Q: What does r2SCAN+D3(BJ) give for substitutional I on the Te site in InGaSTe (space group P-6m2, No. 187) (on 1 of 8 sublattice sites)?
A: The computed energy gap between occupied and unoccupied states is 0.000 eV.

Task: estimate the HSE06 hybrid DFT result for a neutral vanadium monovacancy in VTaO4 (space group P2/c, No. 13) (24-atom host supercell).
Answer: computed energy gap between occupied and unoccupied states 2.182 eV, cell spin magnetic moment 3 μ_B and highest spin moment of any atom 0.859 μ_B

Task: estimate the Hartree-Fock result for substitutional Ag on the Cd site (site 2 of 3) in Cd3Zn4Te7 (space group R3m, No. 160) (on 1 of 9 sublattice sites).
Answer: computed energy gap between occupied and unoccupied states 0.000 eV

Q: What does r2SCAN0 give for Li2FeBr4 (space group Cmmm)?
A: The computed energy gap between occupied and unoccupied states is 4.674 eV and the highest spin moment of any atom is 3.736 μ_B.

Q: What does DD-r2SCANH give for a neutral F monovacancy (next to 3 Li and 1 Mn) in Li2MnF5 (space group C2/c, No. 15) (32-atom host supercell)?
A: The computed energy gap between occupied and unoccupied states is 5.366 eV, the cell spin magnetic moment is 1 μ_B and the highest spin moment of any atom is 4.342 μ_B.

Q: What does r2SCAN+D3(BJ) give for a neutral Ti vacancy in TiClI2 (space group Cmcm) (32-atom cell)?
A: The computed energy gap between occupied and unoccupied states is 0.158 eV.

Task: estimate the AM05 result for a neutral K monovacancy in K2Li2PbO4 (space group C2/m, No. 12) (27-atom host supercell).
Answer: computed energy gap between occupied and unoccupied states 0.000 eV

Q: What does WC give for substitutional Au on the Zn site in ZnTe (zinc telluride) (space group P6422, No. 181) (on 1 of 12 sublattice sites)?
A: The computed energy gap between occupied and unoccupied states is 0.000 eV.

Q: What does DD-r2SCANH give for I substituting for Cl (site 2 of 2) in Cu2SnCl6 (space group R3) (1 in 24)?
A: The computed energy gap between occupied and unoccupied states is 2.732 eV.

Task: estimate the r2SCAN meta-GGA result for substitutional Ga on the Zn site in Cd3ZnS3Te (space group P3m1, No. 156) (on 1 of 4 sublattice sites) (remark: doubtful: the moment doesn't fit the electron count, so bands are partly filled on this k-mesh).
Answer: computed energy gap between occupied and unoccupied states 0.000 eV

Task: estimate the r2SCAN meta-GGA result for Be substituting for Ru in B20 RuGe (space group P213) (6.25% Be).
Answer: computed energy gap between occupied and unoccupied states 0.118 eV

Q: What does HSE06 hybrid DFT give for substitutional Nb on the Ta site in TaP (tantalum phosphide) (space group I41md, No. 109) (doped with 5.56% niobium)?
A: The computed energy gap between occupied and unoccupied states is 0.000 eV.